## monoclinic Zn2LiKBr6 [C2/c, No. 15]
r2SCAN+rVV10 shifted to the HSE06 gap results
refractive index at long wavelengths: 1.76
electronic permittivity: 3.08
refractive index at 589 nm: 1.79
birefringence at long wavelengths: 0.016
birefringence at 589 nm: 0.018
Abbe number: 31

## monoclinic AgPdS2O8 [C2/m, No. 12]
r2SCAN shifted to the HSE06 gap results
refractive index at long wavelengths: 2.56
electronic permittivity: 6.53
refractive index at 589 nm: 2.26
birefringence at long wavelengths: 0.941
birefringence at 589 nm: 0.216
onset of direct absorption at 1 per μm: 1.31 eV

## trigonal LaH2I [P-3m1, No. 164]
r2SCAN+rVV10 shifted to the HSE06 gap results
refractive index at long wavelengths: 2.29
electronic permittivity: 5.25
refractive index at 589 nm: 2.41
birefringence at long wavelengths: 0.029
birefringence at 589 nm: 0.044
Abbe number: 14

## Ba3MgIrO6 [R-3c]
r2SCAN shifted to the HSE06 gap results
refractive index at long wavelengths: 2.32
electronic permittivity: 5.40
birefringence at long wavelengths: 0.471
birefringence at 589 nm: 1.618
onset of direct absorption at 1 per μm: 1.59 eV
computed onset above band gap: 0.13 eV

## monoclinic Rb6I3Br2Cl [C2/m, No. 12]
r2SCAN shifted to the HSE06 gap+SOC results
refractive index at long wavelengths: 1.65
electronic permittivity: 2.73
refractive index at 589 nm: 1.68
birefringence at long wavelengths: 0.005
birefringence at 589 nm: 0.005
Abbe number: 31

## triclinic V6O7F5 [P1, No. 1]
r2SCAN+U shifted to the HSE06 gap results
refractive index at long wavelengths: 2.35
electronic permittivity: 5.51
refractive index at 589 nm: 2.61
birefringence at long wavelengths: 0.448
birefringence at 589 nm: 0.275
onset of direct absorption at 1 per μm: 1.93 eV

## cubic In5Bi3O12 [Ia-3d, No. 230]
r2SCAN shifted to the HSE06 gap+SOC results
refractive index at long wavelengths: 2.29
electronic permittivity: 5.25
refractive index at 589 nm: 2.41
Abbe number: 13
onset of direct absorption at 1 per μm: 3.42 eV
computed onset above band gap: 0.12 eV

## rhombohedral CsAtCl6 [R-3m, No. 166]
r2SCAN shifted to the HSE06 gap+SOC results
refractive index at long wavelengths: 2.20
electronic permittivity: 4.84
refractive index at 589 nm: 2.77
birefringence at long wavelengths: 0.095
birefringence at 589 nm: 0.159
onset of direct absorption at 1 per μm: 2.09 eV

## Mg2(OH)3Cl [Pnma]
r2SCAN shifted to the HSE06 gap results
refractive index at long wavelengths: 1.58
electronic permittivity: 2.48
refractive index at 589 nm: 1.59
birefringence at long wavelengths: 0.009
birefringence at 589 nm: 0.010
Abbe number: 64

## monoclinic C8H10FN3O5 [P21, No. 4]
r2SCAN+rVV10 shifted to the HSE06 gap results
refractive index at long wavelengths: 1.65
electronic permittivity: 2.71
refractive index at 589 nm: 1.67
birefringence at long wavelengths: 0.142
birefringence at 589 nm: 0.161
Abbe number: 35

## trigonal Sn7Mg12Ba2 [P-3, No. 147]
r2SCAN shifted to the HSE06 gap results
refractive index at long wavelengths: 4.78
electronic permittivity: 22.8
refractive index at 589 nm: 5.20
birefringence at long wavelengths: 0.094
birefringence at 589 nm: 0.428
onset of direct absorption at 1 per μm: 0.60 eV

## CaLaCuSe2S [Cmcm]
r2SCAN shifted to the HSE06 gap results
refractive index at long wavelengths: 2.60
electronic permittivity: 6.74
refractive index at 589 nm: 2.85
birefringence at long wavelengths: 0.054
birefringence at 589 nm: 0.015
onset of direct absorption at 1 per μm: 2.41 eV

## rhombohedral CeRbTe2 [R-3m, No. 166]
r2SCAN+rVV10 shifted to the HSE06 gap results
refractive index at long wavelengths: 2.26
electronic permittivity: 5.09
refractive index at 589 nm: 2.39
birefringence at long wavelengths: 0.124
birefringence at 589 nm: 0.169
onset of direct absorption at 1 per μm: 3.18 eV

## cubic ordered Ga0.875Al0.125Sb [F-43m, No. 216]
r2SCAN+rVV10 shifted to the HSE06 gap results
refractive index at long wavelengths: 3.63
electronic permittivity: 13.2
refractive index at 589 nm: 4.77
onset of direct absorption at 1 per μm: 0.99 eV
computed onset above band gap: 0.06 eV
onset of direct absorption at 10 per μm: 2.08 eV

## orthorhombic CuAsS2 [Pna21, No. 33]
r2SCAN shifted to the HSE06 gap results
refractive index at long wavelengths: 3.15
electronic permittivity: 9.92
refractive index at 589 nm: 3.55
birefringence at long wavelengths: 0.576
birefringence at 589 nm: 0.578
onset of direct absorption at 1 per μm: 1.15 eV

## monoclinic UPb2RbBr8 [P2/m, No. 10]
r2SCAN+U shifted to the HSE06 gap results
refractive index at long wavelengths: 1.95
electronic permittivity: 3.81
refractive index at 589 nm: 2.08
birefringence at long wavelengths: 0.089
birefringence at 589 nm: 0.222
onset of direct absorption at 1 per μm: 2.35 eV

## triclinic Na2BaSe2O6 [P-1, No. 2]
r2SCAN shifted to the HSE06 gap results
refractive index at long wavelengths: 1.72
electronic permittivity: 2.96
refractive index at 589 nm: 1.75
birefringence at long wavelengths: 0.132
birefringence at 589 nm: 0.142
Abbe number: 38

## orthorhombic MnLi2P4O12 [Pnma, No. 62]
r2SCAN+U shifted to the HSE06 gap results
refractive index at long wavelengths: 1.60
electronic permittivity: 2.54
refractive index at 589 nm: 1.61
birefringence at long wavelengths: 0.030
birefringence at 589 nm: 0.031
Abbe number: 77

## YMgInS4 [Imma]
r2SCAN shifted to the HSE06 gap results
refractive index at long wavelengths: 2.35
electronic permittivity: 5.53
refractive index at 589 nm: 2.49
birefringence at long wavelengths: 0.054
birefringence at 589 nm: 0.047
onset of direct absorption at 1 per μm: 1.85 eV

## monoclinic NpLiF4 [C2/c, No. 15]
r2SCAN shifted to the HSE06 gap results
refractive index at long wavelengths: 1.56
electronic permittivity: 2.45
refractive index at 589 nm: 1.58
birefringence at long wavelengths: 0.037
birefringence at 589 nm: 0.042
Abbe number: 54

## Rb-struvite (RbMgPO4·6H2O)
r2SCAN+rVV10 shifted to the HSE06 gap results
refractive index at long wavelengths: 1.50
electronic permittivity: 2.24
refractive index at 589 nm: 1.51
birefringence at long wavelengths: 0.004
birefringence at 589 nm: 0.004
Abbe number: 85

## Mg2NiSbO6 [P21/m]
r2SCAN+U shifted to the HSE06 gap results
refractive index at long wavelengths: 2.29
electronic permittivity: 5.23
refractive index at 589 nm: 2.78
birefringence at long wavelengths: 0.477
birefringence at 589 nm: 1.345
onset of direct absorption at 1 per μm: 1.72 eV

## tetragonal KRbGeI4 [I4mm, No. 107]
r2SCAN+rVV10 shifted to the HSE06 gap results
refractive index at long wavelengths: 2.52
electronic permittivity: 6.34
refractive index at 589 nm: 2.81
birefringence at long wavelengths: 0.561
birefringence at 589 nm: 0.782
onset of direct absorption at 1 per μm: 1.24 eV

## orthorhombic NiTeO3 [Pnma, No. 62]
r2SCAN+U shifted to the HSE06 gap results
refractive index at long wavelengths: 2.24
electronic permittivity: 5.04
refractive index at 589 nm: 2.32
birefringence at long wavelengths: 0.125
birefringence at 589 nm: 0.134
Abbe number: 23

## monoclinic BiInBa2O [P21/m, No. 11]
r2SCAN shifted to the HSE06 gap+SOC results
refractive index at long wavelengths: 3.50
electronic permittivity: 12.3
refractive index at 589 nm: 3.44
birefringence at long wavelengths: 0.900
birefringence at 589 nm: 0.810
onset of direct absorption at 1 per μm: 0.45 eV

## trigonal CrAcPoO6 [P-31c, No. 163]
r2SCAN shifted to the HSE06 gap results
refractive index at long wavelengths: 2.30
electronic permittivity: 5.27
refractive index at 589 nm: 2.87
birefringence at long wavelengths: 0.425
birefringence at 589 nm: 1.098
onset of direct absorption at 1 per μm: 2.20 eV

## orthorhombic HfBaTe3 [Pnma, No. 62]
r2SCAN+rVV10 shifted to the HSE06 gap results
refractive index at long wavelengths: 3.56
electronic permittivity: 12.7
refractive index at 589 nm: 3.91
birefringence at long wavelengths: 0.756
birefringence at 589 nm: 0.247
onset of direct absorption at 1 per μm: 0.35 eV

## monoclinic AlCs6As3 [P21/m, No. 11]
r2SCAN+rVV10 shifted to the HSE06 gap results
refractive index at long wavelengths: 2.61
electronic permittivity: 6.80
refractive index at 589 nm: 3.39
birefringence at long wavelengths: 0.245
birefringence at 589 nm: 0.806
onset of direct absorption at 1 per μm: 1.81 eV

## orthorhombic AlBa3S4Cl [Pnma, No. 62]
r2SCAN+rVV10 shifted to the HSE06 gap results
refractive index at long wavelengths: 2.09
electronic permittivity: 4.38
refractive index at 589 nm: 2.16
birefringence at long wavelengths: 0.036
birefringence at 589 nm: 0.040
Abbe number: 23

## ZnBeTe2 [Pmc21]
r2SCAN+rVV10 shifted to the HSE06 gap results
refractive index at long wavelengths: 2.66
electronic permittivity: 7.10
refractive index at 589 nm: 2.85
birefringence at long wavelengths: 0.041
birefringence at 589 nm: 0.050
onset of direct absorption at 1 per μm: 3.11 eV

## orthorhombic Li4Cs2SbAs [Pmm2, No. 25]
r2SCAN+rVV10 shifted to the HSE06 gap results
refractive index at long wavelengths: 2.44
electronic permittivity: 5.96
refractive index at 589 nm: 2.97
birefringence at long wavelengths: 0.074
birefringence at 589 nm: 0.345
onset of direct absorption at 1 per μm: 2.00 eV

## orthorhombic CdBiNaO4 [Imma, No. 74]
r2SCAN shifted to the HSE06 gap results
refractive index at long wavelengths: 1.97
electronic permittivity: 3.90
refractive index at 589 nm: 2.08
birefringence at long wavelengths: 0.127
birefringence at 589 nm: 0.147
onset of direct absorption at 1 per μm: 2.78 eV